[rev-vdW-DF2] Mn2SeTe [P-6m2], +1.6% biaxial strain in the (0001) plane, other dimensions held: highest spin magnetic moment among all atomic sites = 3.995 μB
[PBEsol] Sr3ZrTiRuO9 [P3m1], -0.8% uniaxial strain along [0001]: highest spin magnetic moment among all atomic sites = 1.026 μB, ΔE vs. the undeformed cell = 0.499 meV per atom, axial stress under uniaxial loading (tensile positive) = -1.645 GPa
[r2SCAN] Ba4Ni2In2O9 [Fmmm]: highest spin magnetic moment among all atomic sites = 1.360 μB
[PBE+U] CsFeHfF7 [Cmcm]: highest spin magnetic moment among all atomic sites = 3.800 μB
[rSCAN] vanadium(II) bromide (VBr2) [P-3m1], on the lattice of VI2: highest spin magnetic moment among all atomic sites = 2.600 μB
[PBE] NaFe4As12 [Im-3]: highest spin magnetic moment among all atomic sites = 0.720 μB
[r2SCAN] Ca6MnN5 [P6_3/mcm], spins ferromagnetic: highest spin magnetic moment among all atomic sites = 1.888 μB
[r2SCAN] LiAgNi2O4 [P6_3/mmc]: highest spin magnetic moment among all atomic sites = 1.070 μB